{"compound": "the gas-phase dissociative electron attachment e⁻ + AlF2Br → AlFBr + F⁻", "method": "B2GP-PLYP-D3(BJ)//ωB97X-D3(BJ)", "remark": "not checked against measurements", "thermochemical threshold energy at 0 K [eV]": 3.18}
{"compound": "SiMe3(NMe2) adsorbed on Si0.5Ge0.5(100), with OH on each dimer's Si and H on its Ge, on alternate sides of the row", "system": "molecularly adsorbed at 0.82 per nm²", "method": "rev-vdW-DF2//r2SCAN+rVV10", "remark": "not checked against measurements; one random arrangement of the alloy", "adsorption energy (negative if bound) [eV]": -0.83}